Calculated properties

DFT-r2SCAN gives G-phase Ti₆Ni₇Al₁₆(100) surface (terminated by half a plane of Ni over Ti) an outward relaxation of surface Ni atoms relative to the slab center of -0.49 Å.